Compound, Symmetry, Case, experimental value, Method, Remark, Result
InAl3B2As6, P1, "Si substituting for B (site 1 of 2), 1 in 4", -, HSE06 hybrid DFT, -, calculated HOMO-LUMO energy gap ΔE_HL 0.000 eV
Co3Fe2Ni2, C2/m, -, -, EAM (force field), without LO-TO splitting, ω_max(Γ) 289 cm⁻¹
AuCl4Rb, C2/c, "neutral Cl vacancy (V_Cl) (2-fold site), periodic cell with 36 atoms", -, DFT (PBEsol), -, total spin moment per cell 1 Bohr magnetons; largest local spin magnetic moment μ_spin 0.325 Bohr magnetons
Ba2TiNbO6, Fm-3m, "Cd substituting for Ti, 1 in 4", -, HSE06 hybrid DFT, doubtful: it includes the strain energy of another functional's geometry, energy of substitution 4.31 eV
CoIrMn6, P-6m2, -, -, optB88-vdW, -, density of electronic states g(E) within roughly 0.4 eV on either side of the Fermi level 1.129 states/eV per atom
Pd12SbSc3, P4/mmm, "neutral antisite Sc on the Pd sublattice (Sc_Pd) (site 4 of 5), periodic cell with 32 atoms", -, r2SCAN+D3(BJ)-ATM, -, density of electronic states g(E) within roughly 0.4 eV on either side of the Fermi level 0.310 states/eV per atom
GaLa3Rh18Si11, C2, -, -, SOGGA, -, density of electronic states g(E) within roughly 0.4 eV on either side of the Fermi level 0.378 states/eV per atom
AlBa4Zn, P4/mmm, "neutral Ba interstitial (Ba_i), periodic cell with 24 atoms", -, DFT (PBEsol), -, density of electronic states g(E) within roughly 0.4 eV on either side of the Fermi level 1.047 states/eV per atom
Ca2O4Zr, Pbam, "(100) face, slab thickness = 11.4 Å", -, HISS, -, EA 2.81 eV
α-Sn, Fd-3m, -, -, rVV10, -, density of electronic states g(E) within roughly 0.4 eV on either side of the Fermi level 0.096 states/eV per atom
TiW, Cmme, "(010) face, slab thickness = 6.8 Å", -, r2SCAN meta-GGA, -, workfunction 4.73 eV
AgBaSi, Immm, "(100) face, slab thickness = 6.7 Å", -, r2SCAN meta-GGA, -, mean nearest-neighbour (NN) spacing 2.751 Å; slab thickness between the outermost nuclei 4.424 Å; separation of the closest pair of atoms 2.233 Å
In2O7Si2, Fd-3m, "substitutional Pt on the In site (Pt_In), 1-in-8 replacement", -, PET-OMat-S (machine-learned potential), -, energy of substitution 4.25 eV
Al3Cu2RhZr3, P-62m, -, -, DFT (PBEsol), -, ΔE_f -0.59 eV/atom
Mo8Ta, I4/mmm, -, -, DFT (PBEsol), -, V/N 15.5 Å³/atom
Hf3S3Se5Ti, Pm, "2D form, 1-layer", -, r2SCAN+rVV10, -, cleavage energy 0.31 J/m²
Ti6Pb2O, P-3m1, "(10-10) surface, 15.4 Å film", -, DFT (PBEsol), -, surface energy per unit area 1.42 J/m²
Nb2W6Mo3, C2/m, "(110) surface, 13.2 Å film", -, HSE06 hybrid DFT, doubtful: it includes the strain energy of another functional's geometry, surface energy per unit area 3.55 J/m²
Fe2GaSi, P4/mmm, -, -, BEEF-vdW, -, density of electronic states g(E) within roughly 0.4 eV on either side of the Fermi level 0.856 states/eV per atom; spin polarisation near the Fermi level -2.18 %; largest local spin magnetic moment μ_spin 0.018 Bohr magnetons
CaO12Sr3Zr4, P-42m, -, -, MACE-MPA-0+D3(BJ) (machine-learned potential), -, highest Γ-point phonon frequency of the simulation cell 786.8 cm⁻¹
B2Fe3Zr, P6/mmm, -, -, MS-B86bl, -, density of electronic states g(E) within roughly 0.4 eV on either side of the Fermi level 0.629 states/eV per atom; spin polarisation near the Fermi level -38.93 %; largest local spin magnetic moment μ_spin 1.039 Bohr magnetons
Ta3Co2Cu, P4/mmm, -, -, HSE12s, -, density of electronic states g(E) within roughly 0.4 eV on either side of the Fermi level 0.786 states/eV per atom
NSnY2, P63/mmc, "(11-20) face, slab thickness = 8.7 Å", -, r2SCAN+SOC, doubtful: it includes the strain energy of another functional's geometry, surface energy per unit area 1.20 J/m²
scheelite CaO4W, -, "substitutional Sn on the Ca site (Sn_Ca), 1-in-8 replacement", -, DFT (PBEsol), -, calculated largest energy gap near the Fermi level 2.804 eV; calculated HOMO-LUMO energy gap ΔE_HL 2.804 eV
MgRh2, -, "film, in (10-10) orientation,, thickness: approx. 13 Å", -, HSE12s, -, workfunction 3.91 eV
tetragonal SrHfO3, I4/mcm, "Te substituting for Hf, 12.5% Te", "undoped SrHfO3 (cubic perovskite, Pm-3m): band gap 6.1 eV", HSE06 hybrid DFT, doubtful: the cell's symmetry or starting geometry may have kept it from a lower structure, calculated largest energy gap near the Fermi level 3.324 eV; calculated HOMO-LUMO energy gap ΔE_HL 3.324 eV
wolframite-type ScNbO4, P2/c, "(110) surface, 7.3 Å film", -, HSE06 hybrid DFT, -, surface energy per unit area 1.34 J/m²
CdPb2STe2, P-3m1, "(11-20) face, slab thickness = 8.7 Å", -, DFT (PBEsol), -, EA 3.95 eV
AuZn5, P-62m, "(10-10) face, slab thickness = 12.4 Å", -, DFT (PBEsol), -, surface energy per unit area 1.09 J/m²
Cr3Ge, Pm-3n, "substitutional Mg on the Ge site (Mg_Ge), 1-in-8 replacement", -, r2SCAN meta-GGA, -, energy of substitution 2.60 eV
AgHfZn, P4/nmm, -, -, DFT (PBEsol), -, V/N 17.3 Å³/atom
BCoNSc, P4/nmm, "(100) face, slab thickness = 9.9 Å", -, vdW-DF3-opt2, -, calculated band gap 0.00 eV